Sn$_{3}$SiO$_{5}$ (No. 26) by r2SCAN+rVV10 -> average volume per atom 15.2 Å³ per atom
Nb$_{2}$V$_{5}$Cu$_{3}$ (No. 164) by r2SCAN -> average volume per atom 14.1 Å³ per atom
Ti$_{15}$FeC$_{15}$N (No. 166) by r2SCAN -> shear modulus G 197 GPa, tensile modulus 471 GPa
BaCoInO$_{4}$ (No. 15) by r2SCAN+U -> net magnetization 0.00 μB/atom
Cu$_{2}$O (No. 227) by r2SCAN -> E$_{form}$ -0.27 eV per atom [measured: Cu2O (cubic, Pn-3m): formation enthalpy -168.6 kJ/mol]
Ba$_{3}$Ti$_{2}$VN$_{6}$ (No. 129) by r2SCAN -> average volume per atom 15.8 Å³ per atom
Cr$_{2}$TcO$_{6}$ (No. 162) by r2SCANh (remark: the magnetic order is undecided) -> net magnetization 0.11 μB/atom
CaPrCdSbO$_{6}$ (No. 7) by r2SCAN (remark: 4f moments left out) -> net magnetization 0.00 μB/atom
TcAs$_{4}$ (No. 2) by HSE06 -> calculated direct band gap 1.09 eV, calculated band gap in the presence of spin-orbit coupling 0.72 eV, ρ 6.92 g/cm3, energy relative to competing phases -17 meV/atom
Ba$_{2}$Mg(NH$_{2}$)$_{6}$ (No. 148) by r2SCAN -> shear modulus G 7 GPa, tensile modulus 18 GPa
RhC$_{2}$O$_{5}$ (No. 29) by r2SCAN+rVV10 -> average volume per atom 12.7 Å³ per atom
NiNbF8 (P21212) by r2SCAN+U+rVV10 (remark: the magnetic order is undecided) -> net magnetization 0.10 μB/atom
Fe$_{3}$Co$_{2}$Al$_{8}$ (No. 217), double counting: fixed, bands: pbesol, kelvin: 600 by PBEsol+DMFT at 600 K with a fixed double counting, paramagnetic -> DMFT gap in the paramagnetic phase 0.0 eV, DMFT mass enhancement 2.39, γ per formula unit (DMFT) 106.6 mJ/(mol K²), max. long-lived local moment m$_{z}$ (DMFT, PM phase) 1.19 μ_B, largest instantaneous local magnetic moment along one axis from DMFT 2.00 μ_B
Be$_{2}$B$_{2}$O$_{5}$ (No. 36) by HSE06 -> calculated energy gap 9.52 eV
ZrFeBi (No. 216), j: 0.41, double counting: fixed, bands: pbesol, kelvin: 600 by PBEsol+DMFT at 600 K with J = 0.41 eV and a fixed double counting, paramagnetic -> DMFT gap in the paramagnetic phase 0.0 eV, DMFT mass enhancement 1.70, γ per formula unit (DMFT) 25.3 mJ/(mol K²), max. long-lived local moment m$_{z}$ (DMFT, PM phase) 0.72 μ_B, largest instantaneous local magnetic moment along one axis from DMFT 1.68 μ_B
CuAuGe (Pnma) by r2SCAN -> calculated energy gap 0.00 eV
Al$_{2}$SnSi$_{2}$ (No. 194) by r2SCAN -> net magnetization 0.00 μB/atom
Sr3PtTe4 (P21/m) by r2SCAN -> average volume per atom 34.2 Å³ per atom
BaB3C2N (C2) by HSE06 -> calculated energy gap 0.00 eV
CsAgF$_{6}$ (No. 132) by r2SCAN -> average volume per atom 19.9 Å³ per atom
Chevrel-phase NiMo$_{6}$Te$_{8}$ (No. 2) by r2SCAN -> bulk modulus B 52 GPa
VO$_{2}$F (No. 9) by r2SCAN -> bulk modulus B 30 GPa
LiAlHO (No. 8) by r2SCAN+rVV10 -> E$_{form}$ -1.60 eV per atom
tetragonal BaC$_{2}$ by diffusion Monte Carlo on cohesion (with LDA's fixed nodes) -> DMC atomization energy per atom 5.85 eV per atom